SnAu3Mg2Sr3 [#38] was studied in DFT (PBEsol), where its V/N equals 25.5 Å3/atom.

W3Nb4 [#69] was studied in DFT (PBEsol) (remark: doubtful: it relaxed to a cell whose proportions differ from the given one's by over 8%), where its V/N equals 16.6 Å3/atom.

HfNiSiGe [Pm] was studied in r2SCAN meta-GGA, where its V/N equals 14.9 Å3/atom.

Within DFT (PBEsol), Hf4Si4Te3S [#107] is found to have a V/N of 20.0 Å3/atom.